Calculated properties

r²SCAN gives HfTaGa in Fmmm a ρλ product along the least favorable axis of 35.1 ×10⁻¹⁶ Ω m².

r²SCAN gives Sn₃Sr₂ in P4/mbm, no. 127 a ρλ product along the least favorable axis of 28.1 ×10⁻¹⁶ Ω m².

r²SCAN predicts that PaPdBa₂O₆ in P4/mmm, no. 123 has a ρλ product along the least favorable axis of 508 ×10⁻¹⁶ Ω m².

r²SCAN gives NiCu3Zn4 in P4/mmm a ρλ product along the least favorable axis of 8.76 ×10⁻¹⁶ Ω m² and a spin polarization of the current of 7 %.

r²SCAN gives La2Pt3InSi4 in P-4m2 a ρλ product along the least favorable axis of 52.9 ×10⁻¹⁶ Ω m².

r²SCAN gives LaRh6Ga12 in R-3m a ρλ product along the least favorable axis of 31.5 ×10⁻¹⁶ Ω m².

r²SCAN gives PuPdPt2 in P4/mmm a ρλ product along the least favorable axis of 40.5 ×10⁻¹⁶ Ω m².

r²SCAN+rVV10 predicts that PdBa₄SI₂ in P2/m, no. 10 has a ρλ product along the least favorable axis of 128 ×10⁻¹⁶ Ω m² and a spin polarization of the current of 36 %.